First-principles data

1. Cl6Cs2Mn(110) (Fm-3m), 7.2 Å slab: WC IP 6.47 eV
2. Al4As2GaSb3(100) (I-4m2), 8.4 Å slab: DFT (r2SCAN) IP 5.06 eV
3. Fr2Se(110) (Fm-3m), 11.9 Å slab: DFT (r2SCAN) IP 3.07 eV
4. BrHIY (R3m), 2D form, 3 ML: r2SCAN+D3(BJ) (remark: doubtful) IP 6.57 eV
5. F4KMoNaO2(100) (P4/nmm), 9.0 Å slab: hybrid DFT (HSE06) IP 8.02 eV
6. HfS6TiZr, Cl on the S site (next to 2 Hf and 1 Zr) in a sheet, 3.33% Cl doping: r2SCAN+rVV10 IP 5.63 eV
7. tetragonal BaO2 (I4/mmm), (100) surface, 20.8 Å film: HSE12 IP 4.57 eV
8. BaI4 (P-1), (100) surface, 5.7 Å film: optB88-vdW IP 6.12 eV
9. CdInSbSe, (11-20)-cut slab, ca. 9 Å thick, in the ordered crystal's own setting: DFT (PBEsol) IP 5.08 eV
10. Ca6SeTe5(010) (C2/m), 19.8 Å slab: hybrid DFT (HSE06) IP 4.86 eV
11. Br5PRb2, (100)-cut slab, thickness ≈ 12 Å, indices referred to the ordered cell, I substituted for the outermost Br: HLE17 IP 7.14 eV
12. LiCaAs, (001) film, about 8 Å thick, with Ba for the outermost Ca: PBEsol+D3 IP 1.90 eV
13. CsH3Na2(010) (Immm), 9.5 Å slab: HSEsol IP 4.55 eV
14. C2FKO6Pb2 (P63/mmc), 2D form, 2 ML: TASK IP 5.26 eV
15. Pb3Se4Sn(010) (C2/m), 8.6 Å slab: DFT-LDA IP 4.74 eV
16. F6FeY(110) (Fm-3m), 8.7 Å slab: hybrid DFT (HSE06) IP 8.00 eV
17. AsBi3S3(010) (P21/m), 8.2 Å slab: DFT (PBEsol) IP 4.95 eV
18. Nb4Se8Sn(001) (F-43m), 10.5 Å slab: TASK IP 4.68 eV
19. HgSSn(010) (P21/m), 9.9 Å slab: rMS-RPBEl IP 4.01 eV
20. AsFrZn(11-20) (P-6m2), 10.6 Å slab: DFT (PBEsol) IP 3.30 eV
21. AlGa3PSb3(11-20) (P3m1), 6.3 Å slab: DFT-LDA IP 5.12 eV
22. RaF2 (Fm-3m), (110) surface, 9.0 Å film: hybrid DFT (HSE06) IP 7.60 eV
23. F6HgLiRb(11-20) (P312), 8.1 Å slab: DFT (PBEsol) (remark: doubtful: the smearing may have much effect on the result) IP 7.62 eV
24. Cd5S2Se3 (R3m), (11-20) surface, 4.2 Å film: HISS IP 6.70 eV
25. Tl2ZnSnSe4 (I-42m), (100) surface, 4.0 Å film: DFT (PBEsol) IP 5.47 eV
26. Br6GeTlY, (11-20)-cut slab, ca. 14 Å thick, in the ordered crystal's own setting: DFT (r2SCAN) IP 6.74 eV
27. TiSnS4 (P21/c), (001) surface, 12.2 Å film: hybrid DFT (HSE06) IP 5.88 eV
28. wurtzite CdSe(10-10) (P63mc), 14.9 Å slab: DFT (r2SCAN) IP 5.96 eV [measured: CdSe (wurtzite, P63mc): ionisation energy = 6.62 eV (photothreshold)]
29. In2Al2PSb3 (Cm), (010) surface, 8.7 Å film: HSEsol IP 5.35 eV
30. H2PdRb2(001) (I4/mmm), 12.7 Å slab: DFT (PBEsol) IP 1.96 eV
31. AsCdNa(001) (Pnma), 12.0 Å slab: DFT (r2SCAN) IP 3.31 eV
32. HfSnS4, P substituting for S (next to 1 Hf and 2 Sn) in a sheet, 12.5% P: HISS (remark: doubtful) IP 7.29 eV